Computed values

| formula | symmetry | functional | result |
|---|---|---|---|
| cesium strontium copper chloride (Cs₂SrCu₂Cl₆) | C2/m, no. 12 | r2SCAN+rVV10 | nearest neighbours (Cu–Cl) 2.22 Å; nearest neighbours (Sr–Cl) 2.83 Å; nearest neighbours (Cs–Cl) 3.49 Å |
| intermetallic MgHf₂Ti₂ | Cmmm, no. 65 | DFT-r2SCAN | nearest neighbours (Ti–Ti) 2.60 Å; nearest neighbours (Hf–Ti) 2.93 Å; nearest neighbours (Mg–Mg) 2.99 Å |